Compound & System & Theory & Remark & ¹⁷O C_Q [MHz] \\
\hline
amorphous InGaZnO4 & O atom (bonded to 2 In, 1 Ga and 1 Zn; 3.36 Å from the defect) at interstitial H (charge -1; as a hydroxyl; nearest metals Zn at 2.3 Å, Ga at 2.5 Å, Zn at 2.8 Å, Ga at 2.9 Å and Ga at 3.2 Å) & LAK on r2SCAN geometries & such values missed their lab check; a learned potential made the glass; it may ionize in a larger cell; metals trap two of the electrons, and in HSE06 such forms are almost never as stable as charge +1; includes a lasting rearrangement of the glass & 0.91 \\